DFT results

| compound | symmetry | system | functional | remark | result |
|---|---|---|---|---|---|
| Zr5Ge3 | P6_3/mcm | - | r2SCAN+D3(BJ)-ATM+SOC | - | density of states within about 0.4 eV of the Fermi level 0.496 states/eV per atom |
| scandium monotelluride(11-20) slab | P6_3/mmc | 4.1-Å-thick slab | HSE | - | density of states within about 0.4 eV of the Fermi level 0.577 states/eV per atom |
| Co2Fe | R3m | substitutional Mn on the Co site (16-fold site), 1 of 16 replaced | vdW-DF-cx | - | density of states within about 0.4 eV of the Fermi level 1.169 states/eV per atom; spin polarisation near the Fermi level -40.80 %; net spin moment of the cell 44.23 μB; largest spin moment on one atom 3.198 μB |
| Cu3Pd4Pt | Pmma | - | BEEF-vdW | - | density of states within about 0.4 eV of the Fermi level 0.899 states/eV per atom |
| Ba2Pt3AgSn4 | P-4m2 | neutral Sn-on-Pt antisite (5-fold site), 30-atom cell | mBEEF | - | density of states within about 0.4 eV of the Fermi level 0.473 states/eV per atom |
| TiAl3-type Pd3In | I4/mmm | Pt substituting for In, 1 in 8 | BEEF-vdW | - | density of states within about 0.4 eV of the Fermi level 0.741 states/eV per atom |
| TiSc3N4 | Cmmm | substitutional O on the N site (next to 5 Sc and 1 Ti), 1 of 16 replaced | HSE | - | density of states within about 0.4 eV of the Fermi level 0.172 states/eV per atom |
| In4N2AsSb | Pmm2 | neutral Sb monovacancy, 32 atoms per supercell | r²SCAN | - | density of states within about 0.4 eV of the Fermi level 0.211 states/eV per atom |
| FeMn4Ge3 | P-31m | neutral Mn self-interstitial, 32 atoms per supercell | AM05 | - | density of states within about 0.4 eV of the Fermi level 0.780 states/eV per atom; spin polarisation near the Fermi level -11.10 %; net spin moment of the cell 51.42 μB; largest spin moment on one atom 3.077 μB |
| Ni4CoFe5 | P4/mmm | substitutional Zn on the Fe site (site 2 of 3), 20% Zn doping | r²SCAN | - | density of states within about 0.4 eV of the Fermi level 0.625 states/eV per atom; spin polarisation near the Fermi level -55.22 %; net spin moment of the cell 15.42 μB; largest spin moment on one atom 2.980 μB |
| Ag | Cmcm | - | DFT-LDA | - | density of states within about 0.4 eV of the Fermi level 0.275 states/eV per atom |
| Cu3Au-type Pt3Ti | - | substitutional Ag on the Ti site, 1 of 8 replaced | HSE | doubtful | density of states within about 0.4 eV of the Fermi level 0.320 states/eV per atom |
| Al3In2PdY3 | P31m | - | AM05 | - | density of states within about 0.4 eV of the Fermi level 0.349 states/eV per atom |
| ZnNi2Mn | P4/mmm | neutral Ni-on-Mn antisite, 32 atoms per supercell | r²SCAN | - | density of states within about 0.4 eV of the Fermi level 0.388 states/eV per atom; spin polarisation near the Fermi level -18.25 %; net spin moment of the cell 36.13 μB; largest spin moment on one atom 3.795 μB |
| Al5RhTi | P4/mmm | substitutional Ir on the Rh site, 1 of 4 replaced | MS0 | - | density of states within about 0.4 eV of the Fermi level 0.375 states/eV per atom |
| CoSc2SiGe | C2/m | - | rev-vdW-DF2 | - | density of states within about 0.4 eV of the Fermi level 0.665 states/eV per atom |